compound  system  theory  remark  C_Q (e²qQ/h) of ¹⁷O [MHz]
InGaZnO<sub>4</sub> (amorphous, low density, 4.75 g/cm³)  O atom (bonded to 1 In, 1 Ga and 1 Zn; 3.75 Å from the defect) at interstitial H (charge -1; as H on metal; nearest metals Ga at 1.7 Å, Zn at 1.7 Å, Zn at 3.4 Å, In at 3.6 Å and Zn at 3.6 Å)  HSE06 on r2SCAN geometries  such values missed their lab check; a learned potential made the glass; usually not the lowest form at this charge  5.37